DFT results

Compound  Symmetry  Case  Functional  Remark  Fermi-level DOS per atom [states/(eV atom)]
TaN  P-6m2  randomly placed C atoms on N sites, 11.8 per 100 lattice sites, or 24% of the N sites  DFT-PBEsol  -  0.43
NiSi2  Fm-3m, no. 225  silicon atoms randomly occupying nickel lattice sites, defect-to-lattice-site ratio 5.8:100, corresponding to 17% of the nickel positions  LDA on PBEsol geometries  a cell changed shape, which a film might not allow  0.31
RhSi  Pnma  free-standing 0.31 nm thick (010) film, 2 atomic layers  PBEsol on rescaled r2SCAN geometries  -  0.617
Mo  Im-3m, no. 229  phosphorus atoms randomly occupying molybdenum lattice sites, defect-to-lattice-site ratio 3.0:100  DFT-PBEsol  -  0.59